Simulation summary

Task: estimate the rev-vdW-DF2 result for BH<sub>2</sub>F on W(110).
Answer: shortest B-W distance (adsorbate B, surface W) 2.31 angstrom, shortest H-W distance (adsorbate H, surface W) 1.86 angstrom, length of the longest B-H bond within the adsorbed species 1.36 angstrom and B–F bond distance in the adsorbate 1.37 angstrom